Calculated properties

compound; case; functional; remark; result
gaseous ZrCl3; name: zirconium trichloride; binary-encounter-Bethe (BEB) theory on Hartree-Fock orbitals with an ωB97M-V threshold; "not checked against measurements; Hartree-Fock's electronic state may differ from DFT's"; "Maxwellian electron-impact ionization rate coefficient at Te = 2 eV 3.4e-16 m³/s; Maxwellian electron-impact ionization rate coefficient at Te = 3 eV 2.7e-15 m³/s; Maxwellian electron-impact ionization rate coefficient at Te = 5 eV 1.8e-14 m³/s; Maxwellian electron-impact ionization rate coefficient at Te = 10 eV 9.3e-14 m³/s"
interstitial O at the asymmetric 70° grain boundary (10 -6 -4 1)/(8 -6 -2 -9) in hcp Ru; site ranked 71 of 137 from the most stable by a learned potential, 0.99 solute atoms per nm²; r²SCAN + Landauer transport; this method missed its lab check on pure metals' clean boundaries; "ΔγGB (specific resistance change from the clean GB) 0.131 fΩ m²; area-normalized resistance 0.890 fΩ m²; mean electron reflectance with the (10 -6 -4 1) grain as the incident side 55.8 %; mean electron reflectance with the (8 -6 -2 -9) grain as the incident side 61.1 %; G/A (Landauer) 0.6561 ×10¹⁵ S/m²"
H-transfer step from adsorbed C2H6 to the Mo(110) surface, C2H6* → C2H5* + H*; -; r²SCAN+rVV10//rev-vdW-DF2; not checked against measurements; energy of reaction with all species adsorbed separately -0.92 eV
the reaction OH* → H* + O* on Al/Rh-terminated RhAl(110); -; RPBE//rev-vdW-DF2; not checked against measurements; energy of reaction with all species adsorbed separately -0.31 eV
InGaZnO4 quenched into the amorphous state at 3 K ps⁻¹; "O atom (bonded to 1 In, 1 Ga and 1 Zn; to 1 Ga and 2 Zn without the defect; 3.86 Å from the defect) at interstitial H (charge +1; as a hydroxyl; nearest metals Ga at 2.4 Å, In at 2.6 Å, Zn at 2.7 Å, Zn at 2.7 Å and Ga at 2.9 Å)"; DFT-r2SCAN; "such values missed their lab check; a learned potential made the glass"; "NQCC C_Q for ¹⁷O 5.40 MHz; EFG tensor asymmetry 0.28"
methylated a-SiO2 representing SiOCH, with surface densities of 2.8 nm⁻² for Si-CH3 and 1.4 nm⁻² for OH; "reaction [C2H3O2]* + Ru(dmpd)2 → dmpd* + [C2H3O2]Ru(dmpd) (Ru(dmpd)2 = bis(2,4-dimethylpentadienyl)ruthenium) at a full inhibitor layer of acetic acid (bound by AcOH + OH* → C2H3O2* + H2O; 0.7 per nm²), lateral cell area: 1.45 nm²"; rev-vdW-DF2//r²SCAN+rVV10; "not checked against measurements; a higher saddle may lie on the way; a spectator ligand has slipped on or left its metal; from a constrained structure, not a true saddle; one patch of a glass that a learned potential made; the slab may have a lower form"; "ΔE‡ relative to the separated reactants 3.07 eV; energy barrier with respect to the adsorbed state 3.64 eV"
amorphous hydrogenated silicon carbonitride (a-SiCN:H) containing 39 at.% hydrogen (Si36N22C28H54 model); reaction Si-N + H2S → Si-SH + H-N of one molecule with one Si-N bond, at one 1.79 Å bond picked for a low product, with the attacked Si bonded to 4 N, and the leaving N to 3 Si at angles of 112° and 127° to the bond, with the molecule beside it, before it reacts; r²SCAN+rVV10; the glass is a bond-switching model; "d(Si–N) between the attacked and leaving atoms 1.79 Å; distance of the molecule's sulfur atom from the attacked silicon atom 3.80 Å; distance d(S–H) between the molecule's S and the H being transferred 1.34 Å; interatomic distance between the departing N and the migrating H 4.97 Å"
amorphous Si3N4 with 4.3 NH2 and 4.3 NH per nm²; "reaction N-H* + MoCl5 → N-MoCl4* + HCl at a full inhibitor layer of trichloro(propyl)silane (bound by Si(nPr)Cl3 + H* → SiC3H7Cl2* + HCl; 2.6 per nm²), 1.16 nm² cell"; r²SCAN+rVV10; "not checked against measurements; its edge-sharing tetrahedra may be unusually reactive; one patch of a glass that a learned potential made; the slab has a lower form"; "reaction energy to the adsorbed products, relative to the separated reactants 1.07 eV; E(separated products) − E(separated reactants) 0.64 eV"
oxygen vacancy near the a-SiO2/a-InGaZnO4 interface; 0.1 Å into the amorphous SiO2 from interface 2, total charge +1, reaction: H in the O vacancy → the vacancy + H on a nearby anion; HISS + transition-state theory with a kT/h prefactor; "one path at one site in one model; may include a change elsewhere in the stack; not checked against measurements"; "log10 of the forward rate constant (s⁻¹) from the ZPE-corrected barrier at 125 °C -13.1; log10 of the forward rate constant (s⁻¹) from the ZPE-corrected barrier at 400 °C -2.2; decadic logarithm of the ZPVE-corrected rate constant of the reverse reaction in s⁻¹ at 125 °C -2.5; decadic logarithm of the ZPVE-corrected rate constant of the reverse reaction in s⁻¹ at 400 °C 4.1"
Ta(NH)Cl* dissociation into TaCl* + NH* on the nitrogen-terminated (10-11) surface of ε-TaN; -; harmonic transition-state theory on r²SCAN+rVV10//rev-vdW-DF2; "the same calculation in rev-vdW-DF2 missed its lab check on barriers; the saddle has no imaginary mode on a rigid slab"; "log10 of the forward rate constant in s⁻¹ at 200 °C 3.3; log10 of the forward rate constant in s⁻¹ at 300 °C 4.9; log10 of the forward rate constant in s⁻¹ at 400 °C 6.0; log10 of the reverse rate constant in s⁻¹ at 300 °C, per site at unit coverages 7.6"
interstitially incorporated N2 molecule in amorphous indium-gallium oxide (In:Ga molar ratio of 1:1); at a site beside a void where it rests at charge 0 as an N2 molecule, with N bonded to In at 2.44 Å, and N bonded to In at 2.47 Å, Fermi level at the conduction band minimum, against N2 gas; DFT-r2SCAN; "a learned potential made the glass; not checked against measurements; without dispersion; one site in one model; includes a lasting rearrangement of the glass"; charged-state formation energy (q = 0) 1.85 eV
Ce-doped β-Ga2O3 (C2/m, 4.17% of Ga sites substituted, 1.6×10²¹ cm⁻³); charge-neutral periodic doping, site bonded to 6 oxygen atoms, cell fixed to the undoped r2SCAN lattice, dopant site symmetry m, no spin-orbit interaction; TASK on r²SCAN geometries; "not checked against measurements; dopant states pin the Fermi level, so the carrier count is an estimate"; "total magnetization per dopant atom 0.83 μB; Ce magnetic moment 0.80 μB; local magnetic moment on the neighbors of Ce -0.04 μB"